We ran RPBE ΔSCF on r2SCAN+rVV10 geometries on a surface Ir atom (bonded to 9 Ir, and to O of the adsorbate; 0.1 Å above the adsorbate-free surface's top heavy atom; one of 2 alike) beside the adsorbed product of the step H2O → OH* + H* (H2O dissociates at a bond to H) on adsorbate-free Ir(111) (coverage 0.98 per nm²) (remark: the product may have lower forms) and found that its Ir 4f7/2 core-level binding energy relative to EF (calibrated against one experimental peak) is 60.59 eV and its Ir 4f7/2 chemical shift referenced to the substrate's own Ir 4f7/2 line is -0.21 eV.